Calculated properties

Calculations on rutile TiO2 with 1 Ti replaced by Mg and 1 oxygen vacancy in a supercell of 8 formula units (fully strained (110) epilayer on SnO2, lowest-energy configuration sampled, SG P1, axes as in ideal rutile, a ≤ b) with r2SCAN+rVV10 (remark: not checked against measurements; for one orientation of the dopants; the film keeps a shear from its dopants' order) yield a lattice parameter a of 4.585 angstrom, a lattice constant b of 4.603 angstrom and a lattice constant c of 3.201 angstrom.

Calculations on Cl transfer to the surface (SiH3Cl* → SiH3* + Cl*) on the Si-terminated CoSi2(111) slab with a preadsorbed Co layer of 5.4 atoms nm⁻² (in-plane cell area 1.12 nm²) with rev-vdW-DF2 (remark: not checked against measurements; an adsorbed state may be short-lived; it may split as it lands) yield a ΔE of reaction with adsorbates at infinite separation of -0.47 eV.